Calculated properties

O vacancy with added 2 H near the interface of amorphous SiO₂ on amorphous InGaZnO₄ (model 2), at a depth of 0.5 Å in amorphous InGaZnO₄ from interface 1 / r²SCAN (remark: one site in one model; includes a wider rearrangement of the stack; a lower structure may be missing; the passivant doesn't stay bonded at the defect; a nearby site is lower; a lower state of another sort isn't counted; an unsure charge correction; not checked against measurements) / EB (bound if positive) relative to 2 separate interstitial H atoms at 5.0 Å in a-SiO₂, for EF = E_VBM(a-InGaZnO₄): 1.28 eV